Simulation summary

PdNb₂S₆ (space group C2/m, No. 12), Bi_S center (site 2 of 3), site fraction 1/18
functional: r2SCAN+D3(BJ)
cell parameter a: 12.14 Å
b: 3.250 Å
unit cell dimension c: 10.31 Å
mean dopant-site bond length (CN = 3): 2.906 Å
volume change per atom: 2.929 %

Heusler TiPd2Sn (space group Fm-3m), Co substituting for Pd, 1 in 16
functional: r2SCAN
cell parameter a: 6.404 Å
mean dopant-site bond length (CN = 8): 2.596 Å
volume change per atom: -0.681 %

rhombohedral CdSnO₃, Ag_Sn center, 12.5% Ag-doped
functional: r2SCAN
cell parameter a: 5.475 Å
unit cell dimension c: 15.01 Å
mean dopant-site bond length (CN = 6): 2.109 Å
volume change per atom: -0.119 %

La₅Sn₃O (space group P6₃/mcm, No. 193), Mn_Sn center, site fraction 1/12
functional: PBEsol
cell parameter a: 9.335 Å
unit cell dimension c: 6.535 Å
mean dopant-site bond length (CN = 13): 3.489 Å
volume change per atom: -1.774 %

ZrAgAl (space group P6₃/mmc, No. 194), Hg_Al center, site fraction 1/12
functional: r2SCAN
cell parameter a: 4.578 Å
unit cell dimension c: 6.174 Å
mean dopant-site bond length (CN = 3): 2.729 Å
volume change per atom: 0.231 %

LaNi2In (space group P63/mmc)
functional: r2SCAN
cell parameter a: 4.451 Å
unit cell dimension c: 9.356 Å
ρ: 7.679 g cm⁻³
average nearest-neighbor distance ⟨d_NN⟩: 2.645 Å
shortest nearest-neighbor distance: 2.605 Å

Bi₂Al₄O₉ (space group Pbam, No. 55), Ge_O center (site 3 of 4), site fraction 1/18
functional: r2SCAN
cell parameter a: 8.256 Å
b: 8.077 Å
unit cell dimension c: 5.792 Å
mean dopant-site bond length (CN = 3): 2.553 Å
volume change per atom: 7.726 %

Si (space group C2/m, No. 12), Al_Si center (site 1 of 4), 6.25% Al-doped
functional: r2SCAN
cell parameter a: 13.90 Å
b: 3.838 Å
unit cell dimension c: 6.425 Å
mean dopant-site bond length (CN = 4): 2.451 Å
volume change per atom: 1.497 %

TlGeF2Br (space group P-1)
functional: r2SCAN+rVV10
cell parameter a: 5.792 Å
b: 6.045 Å
unit cell dimension c: 7.094 Å

Mg3Ir2CuIn3 (space group P-62m), Cd substituting for Mg, 1 in 9
functional: r2SCAN
cell parameter a: 7.629 Å
unit cell dimension c: 3.170 Å
mean dopant-site bond length (CN = 13): 3.011 Å
volume change per atom: 0.418 %

Ga₅Al₂Sb₇ (space group Cm, No. 8)
functional: PBEsol
cell parameter a: 7.499 Å
b: 4.328 Å
unit cell dimension c: 24.87 Å

SbTe (space group P-3m1, No. 164), Ta_Sb center (site 1 of 3), site fraction 1/18
functional: r2SCAN+rVV10
cell parameter a: 4.301 Å
unit cell dimension c: 24.08 Å
mean dopant-site bond length (CN = 6): 2.838 Å
volume change per atom: -0.843 %

Hf₃Ti₂Se₈Te₂ (space group Cm, No. 8)
functional: r2SCAN+D3(BJ)
cell parameter a: 14.35 Å
b: 3.705 Å
unit cell dimension c: 14.28 Å
ρ: 6.641 g cm⁻³
average nearest-neighbor distance ⟨d_NN⟩: 2.620 Å
lattice parameter β (conventional cell): 90.87 deg

Sc₂ZrAl₆ (space group P6/mmm, No. 191), Ta_Zr center, site fraction 1/6
functional: r2SCAN
cell parameter a: 7.681 Å
unit cell dimension c: 3.164 Å
mean dopant-site bond length (CN = 14): 2.993 Å
volume change per atom: -0.771 %

Sc2FeAu (space group P4/mmm)
functional: r2SCAN
cell parameter a: 3.217 Å
unit cell dimension c: 6.589 Å

Ca4Ir4SO13 (space group C2), far pair
functional: r2SCAN
cell parameter a: 10.43 Å
b: 10.18 Å
unit cell dimension c: 10.47 Å
shortest S–S distance: 4.326 Å